{"compound": "tetragonal NiTa", "space_group": "P4/mmm", "system": "lattice parameters set to TaPt values", "method": "r2SCAN meta-GGA", "mean distance to the nearest neighbour [Å]": 2.803, "mean distance from the Ni site to its 12 nearest neighbours [Å]": 2.836}
{"compound": "orthorhombic TiLi2K2Se4", "space_group": "C222", "system": "lattice parameters set to K2Li2TiTe4 values", "method": "r2SCAN meta-GGA", "mean distance to the nearest neighbour [Å]": 2.722, "mean distance from the Se site to its 3 nearest neighbours [Å]": 2.598}
{"compound": "NbVF6", "space_group": "I4/mmm", "system": "+4.5% biaxial strain in the (001) plane, other dimensions held", "method": "DFT (PBEsol)", "mean distance to the nearest neighbour [Å]": 2.018, "shortest distance from F to its first shell of neighbours [Å]": 1.969, "longest distance from F to its first shell of neighbours [Å]": 2.108}
{"compound": "trigonal RhAgK2H6", "space_group": "P-3m1", "system": "lattice parameters set to Rb2AgRhH6 values", "method": "HSE06 hybrid DFT", "mean distance to the nearest neighbour [Å]": 1.959, "mean distance from the K site to its 9 nearest neighbours [Å]": 2.977}
{"compound": "tetragonal AgPtSc2", "space_group": "P4/mmm", "system": "lattice parameters set to Sc2NiAg values", "method": "r2SCAN meta-GGA", "mean distance to the nearest neighbour [Å]": 2.821, "mean distance from the Pt site to its 8 nearest neighbours [Å]": 2.792}
{"compound": "trigonal Al2Fe7", "space_group": "P-3m1", "system": "(0001) in-plane biaxial strain of +3.6%, no out-of-plane cell relaxation", "method": "r2SCAN meta-GGA", "mean distance to the nearest neighbour [Å]": 2.442, "shortest distance from Fe to its first shell of neighbours [Å]": 2.402, "longest distance from Fe to its first shell of neighbours [Å]": 2.990}
{"compound": "hexagonal GaFe3Si2", "space_group": "P6/mmm", "system": "(0001) in-plane biaxial strain of +1.6%, no out-of-plane cell relaxation", "method": "r2SCAN meta-GGA", "mean distance to the nearest neighbour [Å]": 2.427, "shortest distance from Si to its first shell of neighbours [Å]": 2.413, "longest distance from Si to its first shell of neighbours [Å]": 2.413}
{"compound": "tetragonal PSN", "space_group": "P4/mmm", "system": "lattice parameters set to Pb2AlNbO6 values", "method": "r2SCAN meta-GGA", "mean distance to the nearest neighbour [Å]": 2.086, "mean distance from the Sc site to its 6 nearest neighbours [Å]": 1.989}
{"compound": "tetragonal Al6AgLa", "space_group": "P4/mmm", "system": "lattice parameters set to SrAgAl6 values", "method": "r2SCAN meta-GGA", "mean distance to the nearest neighbour [Å]": 2.718, "mean distance from the La site to its 16 nearest neighbours [Å]": 3.466}
{"compound": "hexagonal SnZn2Ba2As", "space_group": "P-6m2", "system": "lattice parameters set to Ba2Au2SnAs values", "method": "r2SCAN meta-GGA", "mean distance to the nearest neighbour [Å]": 2.978, "mean distance from the Zn site to its 3 nearest neighbours [Å]": 2.679}
{"compound": "NaSnBr3", "space_group": "Cmc21", "system": "+1.5% biaxial strain in the (010) plane, other dimensions held", "method": "r2SCAN+rVV10", "mean distance to the nearest neighbour [Å]": 2.868, "shortest distance from Sn to its first shell of neighbours [Å]": 2.716, "longest distance from Sn to its first shell of neighbours [Å]": 3.298}
{"compound": "ZnScAlSe3Te", "space_group": "P1", "system": "on the lattice of ZnGaAlSe3Te", "method": "r2SCAN meta-GGA", "mean distance to the nearest neighbour [Å]": 2.448, "mean distance from the Sc site to its 4 nearest neighbours [Å]": 2.601}
{"compound": "cubic calcium fluosilicate", "space_group": "Fm-3m", "system": "lattice parameters set to CaTiF6 values", "method": "r2SCAN meta-GGA", "mean distance to the nearest neighbour [Å]": 1.802, "mean distance from the Si site to its 6 nearest neighbours [Å]": 1.716}
{"compound": "K2AgOI", "space_group": "P4/mmm", "system": "on the lattice of K2NaOI", "method": "HSE06 hybrid DFT", "mean distance to the nearest neighbour [Å]": 2.722, "mean distance from the Ag site to its 2 nearest neighbours [Å]": 2.294}
{"compound": "α-PbO2-type germanium(IV) oxide", "system": "(001) in-plane biaxial strain of +1.5%, no out-of-plane cell relaxation", "method": "r2SCAN meta-GGA", "mean distance to the nearest neighbour [Å]": 1.881, "shortest distance from O to its first shell of neighbours [Å]": 1.881, "longest distance from O to its first shell of neighbours [Å]": 1.963}
{"compound": "FrRbAg2Te2", "space_group": "P-3m1", "system": "on the lattice of FrKAg2Te2", "method": "HSE06 hybrid DFT", "mean distance to the nearest neighbour [Å]": 3.147, "mean distance from the Rb site to its 12 nearest neighbours [Å]": 3.747}